{"compound": "Ag2HgGeTe3S", "space_group": "Cm", "method": "HSE06 with spin-orbit coupling where it matters, at 300 K", "hole density-of-states effective mass (HSE06) [mₑ]": 0.37}
{"compound": "SrTbF5", "space_group": "C2/c", "method": "the study of doping limits (r2SCAN, against HSE06's band edges)", "n-type doping limit below the conduction band minimum [eV]": 0.89, "p-type pinning energy relative to the VBM [eV]": 0.79}
{"compound": "La2ScGaO6", "space_group": "P21/c", "method": "DD-RSH-CAM with spin-orbit coupling", "calculated DD-RSH-CAM direct–fundamental gap difference Eg,dir − Eg [eV]": 0.08}
{"compound": "CrUO4", "space_group": "Pbcn", "system": "(1 1 1)-oriented surface", "method": "r²SCAN", "specific surface energy [J m-2]": 1.25}
{"compound": "MnPtBe2", "space_group": "Fm-3m", "system": "(3 3 1)-oriented surface", "method": "r²SCAN", "electron work function [eV]": 4.43}
{"compound": "PdGa26As27", "space_group": "F-43m", "method": "r²SCAN", "G [GPa]": 37, "modulus of elasticity in tension [GPa]": 94}
{"compound": "ScVO3", "space_group": "Ibca", "method": "r²SCAN", "remark": "the magnetic order is undecided", "max. atomic moment [Bohr magnetons]": 1.55, "spontaneous magnetization [T]": 0.42, "E(lowest non-FM order) − E(FM) [meV per magnetic atom]": -2}
{"compound": "GaTiSbO6", "space_group": "P42nm", "method": "the study of doping limits (r2SCAN, against HSE06's band edges)", "n-type doping limit below the conduction band minimum [eV]": 0.76, "p-type pinning energy relative to the VBM [eV]": 2.30}
{"compound": "HgIn2Se3", "space_group": "C2/m", "system": "(10-1) surface", "method": "r2SCAN+rVV10", "specific surface energy [J m-2]": 0.22}
{"compound": "Nb3V5", "space_group": "Cmmm", "method": "r²SCAN", "remark": "the magnetic order is undecided", "net spin moment [μB per atom]": 0.00}
{"compound": "ZrTa3C4", "space_group": "I4/mmm", "system": "dilute Ne solute", "method": "r²SCAN", "solution energy of Ne on the C site [eV]": 5.09, "enthalpy of solution of Ne substituting for C at the solubility limit [eV]": 5.09, "change in supercell volume on replacing one carbon atom with neon [Å3]": 9.7}
{"compound": "Ag5Au5Zn2", "space_group": "C2/m", "system": "(31-3) surface", "method": "r²SCAN", "specific surface energy [J m-2]": 0.92}